Calculated properties

- triclinic Bi<sub>4</sub>Al<sub>3</sub>GaO<sub>12</sub> [P-1]: GGA-PBEsol polycrystalline transverse sound velocity 3.231 km/s, Debye temperature (elastic) 481.7 K
- trigonal HgTe (mercury telluride) [P3<sub>2</sub>21]: PET-OMAD-S (machine-learned potential) lowest zone-centre optic mode frequency (negative when imaginary) 17.03 1/cm